Formula; Symmetry; System; Theory; N(E) within ~0.2 eV of E_F [states/eV per atom]
Pd3AgCuIn; P3m1; -; LDA (VWN); 0.362
TiTaGeSi3; C2; in the TiVGeSi3 lattice; DFT-PBEsol; 0.241
IrPt3Si4; Pm; +1.2% biaxial strain parallel to (010); DFT (LDA); 0.246
LaZn2AlAs; P4/nmm; on the lattice of LaZn2InAs; DFT-PBEsol; 0.357